Task: estimate the RPBE on rescaled rev-vdW-DF2 geometries result for a layer of atomic H on the stepped Rh(211) surface (9.9 H atoms/nm²) (remark: the same calculation in rev-vdW-DF2 missed its lab check on pure metals).
Answer: mean adsorption energy per H atom relative to gaseous ½ H2, negative if exothermic -0.37 eV

Q: What does rev-vdW-DF2 give for a layer of atomic H on the Al/Ru-terminated RuAl(110) surface (10.5 H atoms/nm²) (remark: this method missed its lab check on pure metals)?
A: The mean adsorption energy per H atom relative to gaseous ½ H2, negative if exothermic is -0.66 eV.